Calculated properties

Calculations on GaCo5Sc6 in Immm with r²SCAN yield a nearest neighbours (Sc–Co) of 2.70 Å and a nearest neighbours (Sc–Ga) of 2.83 Å.
With r²SCAN, we obtain for AlCo3Fe2 in Cmmm a nearest neighbours (Fe–Co) of 2.43 Å and a nearest neighbours (Co–Al) of 2.46 Å.
Calculations on Na3Ca2PaS6 in C2/m with r²SCAN yield a nearest neighbours (Pa–S) of 2.65 Å, a nearest neighbours (Ca–S) of 2.82 Å and a nearest neighbours (Na–S) of 2.88 Å.
Calculations on PbLiK2Br5 in Cmc21 with r2SCAN+rVV10 yield a nearest neighbours (Li–Br) of 2.43 Å, a nearest neighbours (Pb–Br) of 2.93 Å and a nearest neighbours (K–Br) of 3.23 Å.
Calculations on Al2IrLi in Fm-3m with r²SCAN yield a nearest neighbours (Ir–Al) of 2.60 Å and a nearest neighbours (Li–Al) of 2.60 Å.
Calculations on NpFrSe2 in P63/mmc with r2SCAN+rVV10 yield a nearest neighbours (Np–Se) of 2.97 Å and a nearest neighbours (Fr–Se) of 3.66 Å.
Calculations on Ga3Au2RhMg3 in P-62m with r²SCAN yield a nearest neighbours (Rh–Ga) of 2.56 Å, a nearest neighbours (Au–Ga) of 2.71 Å and a nearest neighbours (Mg–Rh) of 2.80 Å.
With r²SCAN, we obtain for AlPt6La2 in P-3m1 a nearest neighbours (Pt–Al) of 2.51 Å and a nearest neighbours (La–Pt) of 2.99 Å.
With r2SCAN+U+rVV10, we obtain for FrVOCl4 in C2 a nearest neighbours (V–O) of 1.57 Å, a nearest neighbours (V–Cl) of 2.25 Å and a nearest neighbours (Fr–O) of 3.54 Å.
Calculations on Na3Mn2Se4 in C2/c with r2SCAN+rVV10 yield a nearest neighbours (Mn–Se) of 2.44 Å and a nearest neighbours (Na–Se) of 2.90 Å.
Calculations on AgPd3Sb in P21/m with r²SCAN yield a nearest neighbours (Pd–Sb) of 2.69 Å and a nearest neighbours (Ag–Ag) of 2.74 Å.
Calculations on CrK2Cl4 in P4/mmm with r2SCAN+U+rVV10 yield a nearest neighbours (Cr–Cl) of 2.35 Å and a nearest neighbours (K–Cl) of 3.21 Å.